First-principles data

* Hf0.75Zr0.25O2 in the polar orthorhombic Pca2_1 phase, unstressed, a single quasi-random Hf24Zr8O64 supercell, uniform P reversal in which polar and spacer layers trade places: r2SCAN (remark: not checked against measurements; another path to the same state is lower) switching barrier 66.9 meV per formula unit
* wurtzite-structure GaN with an overall cation-site Sc fraction of 25% and the dopants filling adjacent cation layers along c in turn, stress-free Ga36Sc12N48 supercell, coherent polarization reversal via the layered hexagonal structure: r²SCAN+rVV10 (remark: not checked against measurements) switching barrier 311.5 meV per formula unit, energy of the reversed state relative to the start, with the dopants left in place 0.0 meV per formula unit
* Gd-substituted polar orthorhombic ZrO2 with Gd on 6.25% of cation sites and 1.56% of the O sites vacant to compensate it, (111) epitaxial film, biaxial strain of -1%, alloy modelled by one Zr30Gd2O63 SQS, spatially uniform switching via a tetragonal structure: HSE06 on r²SCAN+rVV10 geometries (remark: not checked against measurements) switching barrier 29.6 meV per formula unit
* wurtzite GaN with Sc on 50% of the cation sites, (0001) film at -3% biaxial strain, one quasi-random Ga24Sc24N48 cell, lowest unconstrained path found for polarization reversal in 48 formula units: HSE06 on r²SCAN+rVV10 geometries (remark: not checked against measurements) switching barrier 73.5 meV per formula unit
* AlN (wurtzite), La content 16.7% of cation sites, (0001) epitaxial film, +1% biaxial strain, alloy modeled by one Al40La8N48 SQS, polarization reversal of 48 formula units along the lowest path found without constraints: r²SCAN+rVV10 (remark: not checked against measurements) switching barrier 46.2 meV per formula unit
* HfO2:Si (Pca2₁, Si on 6.25% of cation sites), ε = -3% (biaxial), (001) film, Hf30Si2O64 SQS supercell, uniform P reversal, spacer and polar layers trading places: LDA (remark: not checked against measurements) switching barrier 74.3 meV per formula unit, energy of the reversed state relative to the start, with the dopants left in place 0.0 meV per formula unit, spontaneous polarization (half the charge switched along c) 58.1 μC/cm²
* polar orthorhombic (Pca21) HfO2 with Al on 6.25% of the cation sites, compensating vacancies on 1.56% of the O sites and uncompensated vacancies on 1.56% of the O sites, stress-free, one quasi-random Hf30Al2O62 cell, uniform polarization reversal through the tetragonal structure: LDA (remark: not checked against measurements; the tetragonal structure is distorted) switching barrier 80.7 meV per formula unit, energy of the reversed state relative to the start, with the dopants left in place 56.7 meV per formula unit, spontaneous polarization (half the charge switched along c) 54.7 μC/cm²
* Hf0.5Zr0.5O2:Ce (Pca2₁, Ce on 6.25% of cation sites), (111) epitaxial film, biaxial strain of +3%, alloy modelled by one Hf15Zr15Ce2O64 SQS, spatially uniform switching via a tetragonal structure: r²SCAN+rVV10 (remark: not checked against measurements; the tetragonal structure is no minimum here, so the path may pass by others) switching barrier 19.4 meV per formula unit, energy of the reversed state relative to the start, with the dopants left in place -9.1 meV per formula unit, spontaneous polarization (half the charge switched along c) 40.6 μC/cm², spontaneous polarization (normal to the film) 22.9 μC/cm²
* Al-substituted polar orthorhombic Hf0.5Zr0.5O2 with Al on 6.25% of cation sites and 1.56% of the O sites vacant to compensate it, ε = -1% (biaxial), (001) film, Hf15Zr15Al2O63 SQS supercell, uniform P reversal, spacer and polar layers trading places: r²SCAN+rVV10 (remark: not checked against measurements) switching barrier 39.9 meV per formula unit, energy of the reversed state relative to the start, with the dopants left in place 26.9 meV per formula unit, spontaneous polarization (half the charge switched along c) 45.1 μC/cm²
* HfO2:Ce (Pca2₁, Ce on 6.25% of cation sites), (111) epitaxial film, biaxial strain of +3%, alloy modelled by one Hf30Ce2O64 SQS, spatially uniform switching via a tetragonal structure: LDA (remark: not checked against measurements; the tetragonal structure is distorted) switching barrier 33.2 meV per formula unit, energy of the reversed state relative to the start, with the dopants left in place -6.3 meV per formula unit, spontaneous polarization (half the charge switched along c) 45.6 μC/cm²
* Y- and Ta-codoped o-ZrO2 (Pca2₁), Y at 6.25% and Ta at 6.25% of the cation sublattice, (001) epitaxial film, biaxial strain of -2%, alloy modelled by one Zr28Y2Ta2O64 SQS, spatially uniform switching via a tetragonal structure: r2SCAN (remark: not checked against measurements) switching barrier 41.4 meV per formula unit, energy of the reversed state relative to the start, with the dopants left in place -3.8 meV per formula unit, spontaneous polarization (half the charge switched along c) 57.9 μC/cm²
* GaN (wurtzite), B content 4.17% of cation sites, (0001) film with ε_xx = ε_yy = +3% in the film plane, one Ga46B2N48 SQS supercell, all dipoles reversed together via the layered hexagonal structure: HSE06 on r²SCAN+rVV10 geometries (remark: not checked against measurements) switching barrier 423.4 meV per formula unit
* polar orthorhombic (Pca21) Hf0.5Zr0.5O2 with Ti on 6.25% of the cation sites, (111) film at +2% biaxial strain, one quasi-random Hf15Zr15Ti2O64 cell, uniform polarization reversal with the polar and spacer layers swapping roles: LDA (remark: not checked against measurements; another path to the same state is lower) switching barrier 88.1 meV per formula unit
* polar orthorhombic (Pca21) ZrO2 with Ge on 3.12% of the cation sites, stress-free, one quasi-random Zr31GeO64 cell, uniform polarization reversal with oxygen crossing the cation planes, through Pbcm: PBEsol (remark: not checked against measurements) switching barrier 137.7 meV per formula unit, energy of the reversed state relative to the start, with the dopants left in place 0.1 meV per formula unit, spontaneous polarization (half the charge switched along c) 70.7 μC/cm²
* GaN (wurtzite), Er content 41.7% of cation sites, σ = 0, Ga28Er20N48 SQS (one configuration), lowest path found for P reversal of 48 f.u., no constraint on the path: PBEsol (remark: not checked against measurements) switching barrier 51.0 meV per formula unit
* hexagonal wurtzite AlN containing boron on 8.33% of cation sites, arranged as whole columns along [0001], free of stress, Al44B4N48 per cell, easiest unconstrained route found for 180° polarization switching in 48 formula units: r²SCAN+rVV10 (remark: not checked against measurements) switching barrier 86.6 meV per formula unit